| compound | space group | case | theory | remark | result |
|---|---|---|---|---|---|
| CuIn2PSe2 | I-4m2 | - | HSE06 + SOC | - | undoped conductivity over relaxation time (a, 600 K) 0.0023 ×10¹⁸ per Ω m s; undoped conductivity over relaxation time (a, 900 K) 0.052 ×10¹⁸ per Ω m s; undoped conductivity over relaxation time (c, 600 K) 0.0024 ×10¹⁸ per Ω m s; undoped conductivity over relaxation time (c, 900 K) 0.054 ×10¹⁸ per Ω m s |
| RbLiBiF6 | P-31c | - | r2SCAN meta-GGA | - | electron density of states mass 6.7 m_e; effective density of conduction states at 300 K 4.3e+20 per cm³; hole mass 12 m_e; effective density of valence states at 300 K 1.4e+21 per cm³ |
| KPbFeOF6 | P21/m | - | r2SCAN+U | - | mean Bader charge (K) 0.90 e; mean Bader charge (Pb) 1.65 e; mean Bader charge (Fe) 2.14 e; mean Bader charge (O) -0.01 e; mean Bader charge (F) -0.78 e |
| CsICl2 | R-3m | - | r2SCAN+rVV10 shifted to the HSE06 gap | - | Abbe number 21 |
| Bi2Te3 on In2Se3-oct | - | - | r2SCAN+rVV10 with HSE06 band edges | this method failed a lab check: barrier for holes | hole barrier from the lower sheet into the upper -1.187 eV |
| 51R-SiC | - | holes | HSE06 + SOC | - | Seebeck coefficient at 600 K (doping 1e+18 per cm³) 687 μV/K; Seebeck coefficient at 600 K (doping 1e+19 per cm³) 489 μV/K; Seebeck coefficient at 600 K (doping 1e+20 per cm³) 293 μV/K |
| LaPdSbO6 | P312 | substitutional W on the Sb site | r2SCAN with HSE06 band edges | - | transition level above valence band (+1/0) 2.55 eV; transition level below conduction band (+1/0) 1.00 eV |
| V5Ge2Si | I4/mcm | - | r2SCAN meta-GGA | The state that began with all its spins parallel has lost its moments, and lies 6.4 meV per spin above this order in r2SCAN, which is far less than parallel spins do in the model. So its spins don't follow the model, and none of these values can be relied on | slowest magnon speed 110 km/s |